Simulation summary

Compound & System & Functional & Remark & Solute energy relative to that at its most favourable site in bulk Ru (negative values indicate a segregation tendency) [eV] \\
\hline
interstitial N at the (10 $\bar{6}$ $\bar{4}$ 1)/(8 $\bar{6}$ $\bar{2}$ $\bar{9}$) asymmetric grain boundary (70°) of hcp Ru & site no. 42 of 130 in order of increasing energy from a machine-learning potential, 0.99 solutes per nm² & DFT (r2SCAN) & not checked against measurements & -1.17 \\